Computed values

Formula, Method, Remark, ΔE_ads from the free atom (negative = exothermic) [eV]
single Cr atom adsorbed on Hf(0001), PBEsol, the same calculation in r2SCAN+rVV10 missed its lab check on metal adatoms, -3.209
single Mn adatom on monolayer WS2 under 1.5% of biaxial tension, rev-vdW-DF2, the same calculation in r2SCAN+rVV10 missed its lab check on metal adatoms; a closer site of lower spin may have been missed; functionals disagree on its spin, -0.650
"a single Ga adatom on Ru(0001), with a full layer of H in fcc hollows", rev-vdW-DF2, the same calculation in r2SCAN+rVV10 missed its lab check on metal adatoms, -2.527
adsorbed Ni monomer on Co(0001) stretched biaxially by 3%, RPBE, the same calculation in r2SCAN+rVV10 missed its lab check on metal adatoms, -3.329
a single P adatom on monolayer MoTe2, HSE06+D3(BJ)//r2SCAN+rVV10, not checked against measurements, -0.855
single Co adatom on Cu-substituted Al(111) (Cu in 1/4 of the top layer), r2SCAN+rVV10, "this method missed its lab check on metal adatoms; a lower site may have been missed; the adatom is metastable, as it's lower once it enters or rearranges the surface; functionals disagree on its spin; the added element's arrangement is assumed", -3.005
single Zn atom adsorbed on Ag(100), PBEsol, the same calculation in r2SCAN+rVV10 missed its lab check on metal adatoms, -1.340
adsorbed Mn monomer on Rh(111) stretched biaxially by 1.5%, PBEsol, the same calculation in r2SCAN+rVV10 missed its lab check on metal adatoms, -4.025